Q: What does r2SCAN+rVV10 on rescaled rev-vdW-DF2 geometries give for Zn-substituted Mo(110) (one host atom replaced in the top layer) (remark: the same calculation in rev-vdW-DF2 missed its lab check on pure metals)?
A: The E_sub (Zn replacing Mo, solid Zn and Mo as references) is -0.52 eV and the segregation energy ΔE_seg referenced to a like site 4.4 Å beneath the surface (negative values favour this site) is -1.03 eV.

Q: What does RPBE on rescaled rev-vdW-DF2 geometries give for P in place of one Mo atom 1.1 Å below the Si-terminated tetragonal MoSi2(112) surface (P relaxes off the site) (remark: the same calculation in rev-vdW-DF2 missed its lab check on pure metals)?
A: The P-on-Mo defect formation energy E_f (chemical potentials: gas-phase PH3 − 3/2 H2 for P, elemental solid for Mo) is 2.44 eV and the segregation energy ΔE_seg referenced to a like site 5.0 Å beneath the surface (negative values favour this site) is -2.19 eV.

Q: What does rev-vdW-DF2 give for one hafnium atom incorporated on the nickel sublattice of NiSi at 0.3 Å below the Ni/Si-terminated (111) face (axes b < a < c, Hf relaxes off the site) (remark: this method missed its lab check on pure metals)?
A: The E_sub (Hf from Hf(s), Ni to FM Ni(s)) is 0.41 eV.

Q: What does r2SCAN+rVV10 on rescaled rev-vdW-DF2 geometries give for substitutional As at a site 2.2 Å below the Rh(111) surface (remark: the same calculation in rev-vdW-DF2 missed its lab check on pure metals; the slab may have a lower magnetic state)?
A: The As-on-Rh defect formation energy E_f (chemical potentials: gas-phase AsH3 − 3/2 H2 for As, elemental solid for Rh) is -0.88 eV and the segregation energy ΔE_seg referenced to a like site 4.3 Å beneath the surface (negative values favour this site) is -0.23 eV.

Q: What does RPBE on rescaled rev-vdW-DF2 geometries give for stepped Ir(211) with one Ir atom at a depth of 2.2 Å replaced by Mg (remark: the same calculation in rev-vdW-DF2 missed its lab check on pure metals)?
A: The E_sub (Mg replacing Ir, solid Mg and Ir as references) is -1.03 eV and the segregation energy ΔE_seg referenced to a like site 4.6 Å beneath the surface (negative values favour this site) is -0.54 eV.

Task: estimate the BEEF-vdW on rescaled rev-vdW-DF2 geometries result for a single As-for-Ru substitution 4.3 Å under the terminating Al plane of RuAl(100) (remark: the same calculation in rev-vdW-DF2 missed its lab check on pure metals).
Answer: As-on-Ru defect formation energy E_f (chemical potentials: gas-phase AsH3 − 3/2 H2 for As, elemental solid for Ru) 0.58 eV

Q: What does RPBE on rescaled rev-vdW-DF2 geometries give for Ga in place of one Si atom 2.6 Å below the Si-terminated MnP-type RhSi(011) surface (axes b < a < c) (remark: the same calculation in rev-vdW-DF2 missed its lab check on pure metals)?
A: The Ga-on-Si defect formation energy E_f (chemical potentials: gas-phase GaH3 − 3/2 H2 for Ga, elemental solid for Si) is -0.45 eV and the segregation energy ΔE_seg referenced to a like site 4.2 Å beneath the surface (negative values favour this site) is -0.03 eV.

Q: What does rev-vdW-DF2 give for Mo-substituted Cu(100) (one host atom replaced in the top layer) (remark: this method missed its lab check on pure metals; magnetic, but relaxed without spin)?
A: The E_sub (Mo replacing Cu, solid Mo and Cu as references) is 2.60 eV and the segregation energy ΔE_seg referenced to a like site 5.4 Å beneath the surface (negative values favour this site) is 0.89 eV.

Q: What does r2SCAN+rVV10 on rescaled rev-vdW-DF2 geometries give for substitutional Mg on one Si site 0.6 Å below the Si-terminated C54-TiSi2(111) surface (axes a < b < c, Mg relaxes off the site) (remark: the same calculation in rev-vdW-DF2 missed its lab check on pure metals; the clean surface is partly reconstructed)?
A: The E_sub (Mg replacing Si, solid Mg and Si as references) is 0.74 eV and the segregation energy ΔE_seg referenced to a like site 4.4 Å beneath the surface (negative values favour this site) is -0.64 eV.

Task: estimate the rev-vdW-DF2 result for one molybdenum atom incorporated on the aluminum sublattice of RhAl at 4.3 Å below the Al/Rh-terminated (110) face (remark: this method missed its lab check on pure metals).
Answer: E_sub (Mo replacing Al, solid Mo and Al as references) 3.45 eV

Task: estimate the BEEF-vdW on rescaled rev-vdW-DF2 geometries result for Cl in place of one Ru atom 4.6 Å below the Ru(10-10) surface (remark: the same calculation in rev-vdW-DF2 missed its lab check on pure metals).
Answer: substitution energy of Cl for Ru (Cl referenced to gas-phase HCl minus ½ H2, Ru to solid Ru) 4.55 eV

Q: What does rev-vdW-DF2 give for a single Mo-for-Nb substitution 4.1 Å under the terminating Si plane of NbSi2(10-12) (remark: this method missed its lab check on pure metals)?
A: The E_sub (Mo replacing Nb, solid Mo and Nb as references) is 0.35 eV.

Q: What does r2SCAN+rVV10 on rescaled rev-vdW-DF2 geometries give for substitutional Ni at a site 2.3 Å below the Pd(111) surface (remark: the same calculation in rev-vdW-DF2 missed its lab check on pure metals; magnetic, but relaxed without spin)?
A: The substitution energy relative to bulk Pd and ferromagnetic bulk Ni is 0.23 eV.

Task: estimate the DFT (r2SCAN) result for Ru substituted at the Ta position in non-crystalline Ta75Si25 (mean over sites) (remark: not checked against measurements; a learned potential made the glass).
Answer: substitutional formation energy referenced to bulk Ru and bulk Ta -0.75 eV